Computed values

When the gas-phase dissociation MnCp(CO)(PF3) → MnCp(CO) + PF3 is calculated with B2GP-PLYP-D3(BJ)//ωB97X-D3(BJ) (remark: not checked against measurements; a ground state's spin is unsure; spin-contaminated), the bond cleavage energy at 0 K is 1.58 eV. We ran PBE0-D3(BJ)//ωB97X-D3(BJ) on the gas-phase dissociation NiH(iPr-amd) → Ni(iPr-amd) + H (iPr-amd: N,N'-diisopropylacetamidinato) (remark: not checked against measurements) and found that its bond cleavage energy at 0 K is 2.58 eV. We ran r2SCAN-D4//ωB97X-D3(BJ) on the gas-phase dissociation Mo(vtms)(CO)4 → Mo(CO)4 + SiMe3(vinyl) (vtms: vinyltrimethylsilane) (remark: not checked against measurements; a structure keeps a stray imaginary mode) and found that its bond cleavage energy at 0 K is 1.56 eV. When the gas-phase dissociation BMe3(OMe2) → BMe2(OMe2) + CH3 is calculated with r2SCAN-D4//ωB97X-D3(BJ) (remark: not checked against measurements), the bond cleavage energy at 0 K is 3.83 eV. We ran B2GP-PLYP-D3(BJ)//ωB97X-D3(BJ) on the removal of NiPr2 from gaseous SbCl2(NiPr2) to leave SbCl2 (remark: not checked against measurements) and found that its bond cleavage energy at 0 K is 2.47 eV. We ran r2SCAN-D4//ωB97X-D3(BJ) on the gas-phase reaction GaH2[N(SiMe3)2] → GaH2 + N(SiMe3)2 (hmds: bis(trimethylsilyl)amido) (remark: not checked against measurements) and found that its bond cleavage energy at 0 K is 3.87 eV. When the gas-phase dissociation NbF5(NMe3) → NbF5 + NMe3 is calculated with ωB97M-V//ωB97X-D3(BJ) (remark: not checked against measurements), the bond cleavage energy at 0 K is 1.32 eV. We ran PBE0-D3(BJ)//ωB97X-D3(BJ) on the gas-phase dissociation Pt(CO)2(PMe3) → Pt(CO)(PMe3) + CO (remark: not checked against measurements) and found that its bond cleavage energy at 0 K is 1.14 eV. We ran PBE0-D3(BJ)//ωB97X-D3(BJ) on the gas-phase dissociation SbCl2(NEt2) → SbCl(NEt2) + Cl (remark: not checked against measurements) and found that its bond cleavage energy at 0 K is 3.48 eV. We ran CCSD(T)//ωB97X-D3(BJ) on the gas-phase dissociation MoCl(NCMe)2 → MoCl(NCMe) + MeCN (NCMe: acetonitrile) (remark: not checked against measurements; some of this molecule's thresholds have a large triples correction; a ground state's spin is unsure) and found that its bond cleavage energy at 0 K is 1.96 eV. When the gas-phase dissociation MnCp(CO)(SMe2) → MnCp(CO) + Me2S is calculated with ωB97M-V//ωB97X-D3(BJ) (remark: not checked against measurements), the bond cleavage energy at 0 K is 0.66 eV. We ran r2SCAN-D4//ωB97X-D3(BJ) on cleavage of the WCl5–O(THF) dative bond in gas-phase WCl5(thf), giving WCl5 + THF (thf: tetrahydrofuran) (remark: not checked against measurements) and found that its bond cleavage energy at 0 K is 1.05 eV.